First-principles data

Compound; Symmetry; Case; Functional; Remark; Result
β-Si3N4; P63/m; Ti on Si's site, in its lowest form at each charge; HSE; not checked against measurements; "relaxation volume (charge 0) 7.0 Å³; slope of the formation energy with tensile biaxial strain in the (001) plane (charge 0) -138 meV/%; slope of the formation energy with tensile strain under uniaxial stress along [100] (charge 0, minimum over orientations) -68 meV/%; slope of the formation energy with tensile strain under uniaxial stress along [100] (charge 0, maximum over orientations) -22 meV/%"
diamond cubic silicon; -; Cu_Si, in its lowest form at each charge; HSE; -; "relaxation volume (charge -2, Fermi level at the valence band top) -3.1 Å³; relaxation volume (charge -2, Fermi level at the conduction band bottom) 2.6 Å³; slope of the formation energy with tensile biaxial strain in the (001) plane (charge -2, Fermi level at the valence band top, minimum over orientations) -54 meV/%; slope of the formation energy with tensile biaxial strain in the (001) plane (charge -2, Fermi level at the valence band top, maximum over orientations) 63 meV/%; slope of the formation energy with tensile strain under uniaxial stress along [110] (charge -2, Fermi level at the valence band top, minimum over orientations) -25 meV/%; slope of the formation energy with tensile strain under uniaxial stress along [110] (charge -2, Fermi level at the valence band top, maximum over orientations) 29 meV/%"
zircon-type hafnium silicate; -; P_Si, in its lowest form at each charge; HSE; not checked against measurements; "relaxation volume (charge -1, Fermi level at the valence band top) 5.0 Å³; relaxation volume (charge -1, Fermi level at the conduction band bottom) 1.1 Å³; slope of the formation energy with tensile biaxial strain in the (001) plane (charge -1, Fermi level at the valence band top) -23 meV/%; slope of the formation energy with tensile strain under uniaxial stress along [100] (charge -1, Fermi level at the valence band top, minimum over orientations) -14 meV/%; slope of the formation energy with tensile strain under uniaxial stress along [100] (charge -1, Fermi level at the valence band top, maximum over orientations) -8 meV/%"
4H-SiC; P63mc; Cr on Si's site, in its lowest form at each charge; DD-r²SCAN; not checked against measurements; "relaxation volume (charge +1, Fermi level at the valence band top) 1.2 Å³; relaxation volume (charge +1, Fermi level at the conduction band bottom) 1.7 Å³; slope of the formation energy with tensile biaxial strain in the (001) plane (charge +1, Fermi level at the valence band top) -69 meV/%; slope of the formation energy with tensile strain under uniaxial stress along [100] (charge +1, Fermi level at the valence band top, minimum over orientations) -31 meV/%; slope of the formation energy with tensile strain under uniaxial stress along [100] (charge +1, Fermi level at the valence band top, maximum over orientations) -20 meV/%"
baddeleyite (zirconia); -; H_i, in the lowest form on its migration path; r²SCAN; "a rival form or path lies close; not checked against measurements"; "relaxation volume (charge +1, Fermi level at the valence band top) -0.5 Å³; relaxation volume (charge +1, Fermi level at the conduction band bottom) -0.4 Å³"
NiSi2 (nickel disilicide); Fm-3m, #225; F_i; r²SCAN; the real crystal may never be dilute in its defects; "relaxation volume (192-site supercell) 6.1 Å³; distance from the defect atom to the nearest Si atom 2.35 Å; Bader charge of the F defect atom -0.89 e"
RhAl (rhodium aluminide); Pm-3m, #221; Cu_Rh; r²SCAN; -; "relaxation volume (216-site supercell) -0.1 Å³; distance from the defect atom to the nearest Al atom 2.57 Å; Bader charge of the Cu defect atom -0.89 e"
Ni3Si; Pm-3m; O trapped at a vacancy of Ni, O next to 1 Si and 2 Ni; r²SCAN; rough, from a coarse k-mesh; relaxation volume 3.2 Å³
α-alumina; R-3c, #167; (Mg_Al–F_O) defect complex, in its lowest form at each charge; r²SCAN; not checked against measurements; "relaxation volume (charge 0) 4.7 Å³; slope of the formation energy with tensile biaxial strain in the (001) plane (charge 0) -121 meV/%; slope of the formation energy with tensile strain under uniaxial stress along [100] (charge 0, minimum over orientations) -66 meV/%; slope of the formation energy with tensile strain under uniaxial stress along [100] (charge 0, maximum over orientations) -19 meV/%"
CuAl intermetallic; C2/m, #12; Al_Cu, the 2a Cu site, cell with β = 125°; r²SCAN; -; "relaxation volume (240-site supercell) 7.0 Å³; distance from the defect atom to the nearest Cu atom 2.50 Å"
wurtzite gallium nitride; -; (H_i–H_i) defect complex, in its lowest form at each charge; r²SCAN; "the pair may not be bound; not checked against measurements"; "relaxation volume (charge +2, Fermi level at the valence band top) 12.8 Å³; relaxation volume (charge +2, Fermi level at the conduction band bottom) 24.2 Å³; slope of the formation energy with tensile biaxial strain in the (001) plane (charge +2, Fermi level at the valence band top) -256 meV/%; slope of the formation energy with tensile strain under uniaxial stress along [100] (charge +2, Fermi level at the valence band top, minimum over orientations) -102 meV/%; slope of the formation energy with tensile strain under uniaxial stress along [100] (charge +2, Fermi level at the valence band top, maximum over orientations) -79 meV/%"
Cu (copper); Fm-3m, #225; Pt_Cu; r²SCAN; the same calculation in PBEsol missed its lab check; "relaxation volume 4.9 Å³; slope of the formation energy with tensile biaxial strain in the (111) plane -64 meV/%; slope of the formation energy with tensile strain under uniaxial stress along [100] -8 meV/%"
c-boron nitride; -; (H_i–Si_B) defect complex, in its lowest form at each charge; r²SCAN; "the pair may not be bound; not checked against measurements"; "relaxation volume (charge +2, Fermi level at the valence band top) 11.9 Å³; relaxation volume (charge +2, Fermi level at the conduction band bottom) 12.9 Å³; slope of the formation energy with tensile biaxial strain in the (001) plane (charge +2, Fermi level at the valence band top, minimum over orientations) -473 meV/%; slope of the formation energy with tensile biaxial strain in the (001) plane (charge +2, Fermi level at the valence band top, maximum over orientations) -431 meV/%; slope of the formation energy with tensile strain under uniaxial stress along [110] (charge +2, Fermi level at the valence band top, minimum over orientations) -312 meV/%; slope of the formation energy with tensile strain under uniaxial stress along [110] (charge +2, Fermi level at the valence band top, maximum over orientations) -161 meV/%"
cubic indium oxide; -; Rh_In, in its lowest form at each charge; HSE; not checked against measurements; "relaxation volume (charge +1, Fermi level at the valence band top) -6.7 Å³; relaxation volume (charge +1, Fermi level at the conduction band bottom) -0.8 Å³"
diamond-cubic Ge; Fd-3m; Ru on Ge's site, in its lowest form at each charge; DD-r²SCAN; -; "relaxation volume (charge -1, Fermi level at the valence band top) -2.3 Å³; relaxation volume (charge -1, Fermi level at the conduction band bottom) -10.0 Å³; slope of the formation energy with tensile biaxial strain in the (001) plane (charge -1, Fermi level at the valence band top, minimum over orientations) -18 meV/%; slope of the formation energy with tensile biaxial strain in the (001) plane (charge -1, Fermi level at the valence band top, maximum over orientations) 30 meV/%; slope of the formation energy with tensile strain under uniaxial stress along [110] (charge -1, Fermi level at the valence band top, minimum over orientations) -45 meV/%; slope of the formation energy with tensile strain under uniaxial stress along [110] (charge -1, Fermi level at the valence band top, maximum over orientations) 27 meV/%"
Al3Sc (scandium trialuminide); Pm-3m, #221; Ge_Al at the (111) APB, with a shift of 1/2[1-10]; r²SCAN (VASP); -; relaxation volume (far from the fault) -0.8 Å³